crystal  space group  system  functional  result
wurtzite aluminum nitride  P6₃mc  (Y_Al–B_Al) defect complex, charge -1, spin 1/2, about Cs symmetry, nucleus: N with 1 B at 1.52 Å, 2 Al at 1.86 Å and 1 Y at 2.17 Å, 1.52 Å from the atom with the most spin  HSE06  isotropic hyperfine parameter A_iso of ¹⁴N 2.92 MHz; nitrogen-14 anisotropic hyperfine parameter (A∥ − a)/2 2.41 MHz; ∫(ρ↑ − ρ↓) dV over the atom's Voronoi cell 0.048 electrons; spin-up minus spin-down s occupation in the atom's PAW sphere 0.001 electrons; site-projected net spin of p character (PAW sphere) 0.019 electrons
h-boron nitride  P6₃/mmc  (O_N–Mg_B) defect complex, at the measured lattice, charge -1, spin 1/2, about Cs symmetry, nucleus: N with 3 B at 1.45 to 1.50 Å, 4.05 Å from the atom with the most spin, mean of 2 alike  DD-PBE0 on HSE06 geometries  isotropic hyperfine parameter A_iso of ¹⁴N 1.21 MHz; nitrogen-14 anisotropic hyperfine parameter (A∥ − a)/2 0.18 MHz; C_Q(¹⁴N) 0.50 MHz; ∫(ρ↑ − ρ↓) dV over the atom's Voronoi cell 0.003 electrons
wurtzite gallium nitride  -  (In_Ga–Ca_Ga) defect complex, charge 0, spin 1/2, about C1 symmetry, nucleus: N with 3 Ga at 1.95 to 1.98 Å and 1 Ca at 2.26 Å, with the most spin  DD-PBE0 on HSE06 geometries  isotropic hyperfine parameter A_iso of ¹⁴N 25.4 MHz; nitrogen-14 anisotropic hyperfine parameter (A∥ − a)/2 34.1 MHz; C_Q(¹⁴N) 3.52 MHz; ∫(ρ↑ − ρ↓) dV over the atom's Voronoi cell 0.717 electrons